Q: What does CCSD(T)//ωB97X-D3(BJ) give for the gas-phase dissociative electron attachment e⁻ + InMe(NHMe) → In(NHMe)⁻ + CH3 (remark: not checked against measurements)?
A: The thermochemical threshold at 0 K is 0.67 eV.

Q: What does r2SCAN on r2SCAN+rVV10 geometries give for reacted CF3COOH (turned into C3H4F3O2 (with CH3 from the slab, on Si)) on α-cristobalite SiO2(101) slab terminated by 2.4 Me3SiO and 2.4 OH groups per nm² of surface (areal coverage of 0.61 per square nanometer) (remark: one of several forms of this termination; other products may be lower)?
A: The vacuum level with the adsorbate relative to that of the adsorbate-free surface is 0.14 eV.

Q: What does one-shot HSE06 on r2SCAN+rVV10 orbitals and geometries give for a slab model of the orthorhombic Pca21 ZrO2 (010) surface (free-standing, 6 cation layers) (polarization along c, HF adsorbed on both sides, 2 per side per 27 Å² surface cell) (remark: this method missed its lab check; sensitive to the arrangement of H; the k-mesh can miss a band edge)?
A: The ionization energy from the bulk VBM at the surface with the higher vacuum level is 8.03 eV and the bulk-referenced ionization potential on the side with the lower vacuum level is 7.88 eV.

Q: What does CCSD(T)//ωB97X-D3(BJ) give for the reaction In(PH3)(g) + e⁻ → In(g) + PH3⁺(g) + 2e⁻ (remark: not checked against measurements)?
A: The thermochemical threshold at 0 K is 9.84 eV.